Simulation summary

amorphous InGaZnO4 of low density (4.75 g/cm³), O atom (bonded to 2 In and 1 Ga; 3.42 Å from the defect) at an O vacancy holding one H (charge -1; as H on metal; the missing O was bonded to 2 In, 1 Ga and 1 Zn; nearest metals Ga at 1.7 Å, Zn at 2.6 Å, In at 2.6 Å, In at 3.0 Å and Zn at 3.4 Å) by r2SCAN meta-GGA (remark: such values missed their lab check; a learned potential made the glass; it may ionize in a larger cell; metals trap two of the electrons, and in HSE06 such forms are almost never as stable as charge +1; includes a lasting rearrangement of the glass) → C_Q (e²qQ/h) of ¹⁷O 5.03 MHz, quadrupolar asymmetry 0.59